Simulation summary

rock salt lanthanum phosphide (space group Fm$\bar{3}$m), on the r2SCAN+rVV10 structure / HLE17 / calculated band gap 0.76 eV
Fe5Ni6Zn (space group Immm) / r2SCAN+SOC / magnetic anisotropy constant 0.34 MJ/m³ / magnetic anisotropy energy 0.026 meV per magnetic atom / magnetic anisotropy field 0.54 T